Simulation summary

MnGaAl (Amm2) by DFT-r2SCAN => width of the hyperbolic energy window 0.00 eV, chroma √(a*² + b*²) 3, L* value 71, CIE a* -1, color coordinate b* -3, lowest plasma energy Ep over electric-field directions 2.01 eV